DFT results

* Mg2ScUO6 (space group R3, No. 146): r2SCAN+U shifted to the HSE06 gap n⊥c (λ = 589 nm) 2.01, refractive index along the c axis at 589 nm 2.00